First-principles data

AlN, K_Al, charge -1, spin 1/2, about Cs symmetry / r2SCAN on HSE06 geometries / net spin on all the Al atoms: -0.01 electrons / net spin on all the K atoms: 0.05 electrons / net spin on all the N atoms: 0.96 electrons
theta-Al2O3, V_Al-Hf_Al, charge +1, spin 3/2, on the Al site with 4 O at a mean 1.77 Å and the Al site with 4 O at a mean 1.77 Å, about Cs symmetry / PBEsol on HSE06 geometries (remark: the ground state is unsure) / net spin on all the Al atoms: -0.02 electrons / net spin on all the Hf atoms: -0.01 electrons / net spin on all the O atoms: 3.03 electrons